Simulation summary

compound & system & theory & average effective coordination number of Sc & average bond distance of Sc to its bonded neighbors [Å] & average effective coordination number of Hf & average bond distance of Hf to its bonded neighbors [Å] & average effective coordination number of Zr & average bond distance of Zr to its bonded neighbors [Å] \\
\hline
antipolar Pbca-Hf$_{0.5}$Zr$_{0.5}$O$_2$ with 6.25% of the host cations replaced by scandium and 1.56% of the oxygen sites left vacant to compensate & polar-phase (111) in-plane lattice, ε$_∥$ = -3%, this phase in its lowest-energy epitaxial orientation, single quasirandom Hf$_{15}$Zr$_{15}$Sc$_2$O$_{63}$ supercell & r²SCAN+rVV10 & 6.3 & 2.112 & 6.7 & 2.110 & 6.7 & 2.122 \\